C6H13NO4 (space group P2/c, #13) by r²SCAN+rVV10 -> field gradient Vzz (N) 0.116 ×10²¹ V/m², field gradient's asymmetry (N) 0.87, quadrupole coupling size (N) 0.057 MHz, highest NQR line (N) 0.055 MHz
Ca3ScGa4 (space group P4/mmm, #123) by r2SCAN -> field gradient Vzz (Sc) 2.41 ×10²¹ V/m², field gradient's asymmetry (Sc) 0.00, quadrupole coupling size (Sc) 12.8 MHz, highest NQR line (Sc) 2.74 MHz